MgZr2O5 in Cmcm, +1.5% biaxial strain in the (001) plane by PBE (remark: doubtful) -> reciprocal of the direction-averaged inverse hole effective mass 1.091 m_0
MgCdZn2S4 in P3m1, P3m1 order with 10% unlike pairs by PET-OMat-S (machine-learned potential) -> total energy minus that of the P3m1 configuration in which 20% of pairs are unlike 1.304 meV/atom
ScTeCl, ultrathin sheet, -2% uniaxial strain along a shortest lattice vector by PW91 -> ionization potential (IP) 7.03 eV
Pb2HfSnO6 in P4/mmm by PBEsol -> E_form -2.06 eV/atom
InB3N4 in Pmm2 by LDA (remark: doubtful: it includes the strain energy of another functional's geometry) -> E_form -0.32 eV/atom
Cd2SSe in P63mc by PBEsol -> wavenumber of the lowest-lying optical phonon at the Brillouin zone centre (negative if imaginary) 27.92 cm⁻¹
HfGeSi2O8 in I-4m2 by SevenNet-l3i5 (machine-learned potential) -> E_form -2.48 eV/atom
Pb2HfTiO6 in Amm2 by PW91 -> volume per atom 14.0 A^3/atom
BaSrZr2O6 in P4/mmm by SCAN -> calculated direct band gap 3.860 eV
TlMnO3 in P63cm by PBE+U -> max. atomic spin moment m_s 3.950 Bohr magnetons
YScH6O6 in P-6 by MACE-MPA-0 (machine-learned potential) (remark: doubtful: the cell is unstable against strain in DFT) -> Voigt–Reuss–Hill shear modulus 20.22 GPa, E_Hill 55.63 GPa, C11 80.36 GPa, C12 52.04 GPa, C13 76.50 GPa, C33 189.2 GPa
Ba2ZrSnO6 in P4/mmm by r2SCAN -> density ρ 6.649 g/cm^3, mean nearest-neighbour (NN) spacing 2.250 angstrom, length of lattice vector a 5.884 angstrom, length of lattice vector c 4.188 angstrom, mean bond length between the Zr site and its 6 nearest neighbours 2.094 angstrom
HfV2N3 in I4/mmm by PBEsol -> E_form -1.41 eV/atom
AsNbO4 in Pnna by r2SCAN -> effective mass of electrons 1.08 m_0
SnZnSSe, sheet, +2% uniaxial strain in its plane, at right angles to a shortest lattice vector by PBEsol -> calculated VBM–CBM gap 0.23 eV
Gd3FeCo in C2/m by PBE+U -> max. atomic spin moment m_s 7.130 Bohr magnetons